Simulation summary

With r2SCAN+D3(BJ), we obtain for Ba₃Al₃SiGe₂H₃ [R3, rhombohedral] (remark: doubtful: it includes the strain energy of another functional's geometry) an energy of mixing from BaAlGeH and BaAlSiH in the P3m1 structure of -0.142 meV/atom.